| formula | symmetry | theory | Griffith toughness by the RPA [MPa √m] |
|---|---|---|---|
| Ba3Y2O5F2 | I4/mmm | derived from r2SCAN, and from the RPA on the lowest face (on RPBE's orbitals, with r2SCAN's relaxation) | 0.3 |
| full-Heusler Fe2TaAl | Fm-3m | derived from r2SCAN, and from the RPA on the lowest face (on RPBE's orbitals, with r2SCAN's relaxation) | 1.56 |
| beryllium silicon nitride (BeSiN2) | P-4m2 | derived from r2SCAN, and from the RPA on the lowest face (on RPBE's orbitals, with r2SCAN's relaxation) | 1.61 |
| rock-salt magnesium oxide | - | derived from r2SCAN, and from the RPA on the lowest face (on RPBE's orbitals, with r2SCAN's relaxation) | 0.82 |